Simulation summary

Sr2NiF7 (space group P21/c) was studied in r2SCAN+U, where its electron m* at 11° relative to the a–b plane normal equals 32 m₀.
HgPdSe2 (space group C2/m) was studied in r2SCAN+rVV10, where its Se-site Vzz equals 15.9 ×10²¹ V/m² and its (Vxx − Vyy)/Vzz at the Se site equals 0.00.
Within r2SCAN, CoNiB (space group Fmmm) is found to have an average partial charge on cobalt by Bader partitioning of 0.23 e, an average partial charge on nickel by Bader partitioning of 0.06 e and an average partial charge on boron by Bader partitioning of -0.28 e.
TlPbCoCl5 (space group C2/c) was studied in HSE06, where its calculated minimum direct band gap equals 4.13 eV and its calculated electronic band gap Eg with SOC included equals 3.96 eV.
Within r2SCAN+rVV10 shifted to the HSE06 gap, C6H2CaO4S (space group Pbcm) is found to have a refractive index na at 589 nm of 2.03, a refractive index along the b axis at 589 nm of 1.68 and a real part of the refractive index for E ∥ c at 589 nm of 2.15.
SrPd2Zn5 (space group Immm) was studied in r2SCAN, where its hyperbolic bandwidth equals 0.00 eV and its avg. Im ε_inter for λ from 800 to 2500 nm equals 52.
Within r2SCAN+U, Mg6CoVO8 (space group P4/mmm) is found to have an average electron effective mass of 13.00 m₀.
Within r2SCAN+U, Rb4NiF6 (space group R-3c) is found to have a volume per atom of 18.8 Å^3/atom.
Within HSE06, La4SnTe2Se (space group P2/m) is found to have a calculated energy gap of 0.00 eV.
Within r2SCAN+rVV10, Ra2Cu2PuS5 (space group C2/m) is found to have a mh* along b of 0.83 m₀, a mh* along a of 1.8 m₀ and a hole effective mass mh* normal to the (001) plane of 3.1 m₀.
Within r2SCAN, BaPdPt2Ga4 (space group R-3m) is found to have a heat of formation of -0.70 eV atom⁻¹.
FeNi3Zn2 (space group P4/mmm) was studied in r2SCAN, where its average atomic basin volume of iron from Bader analysis equals 10.7 Å3, its average atomic basin volume of nickel from Bader analysis equals 12.0 Å3 and its average atomic basin volume of zinc from Bader analysis equals 11.2 Å3.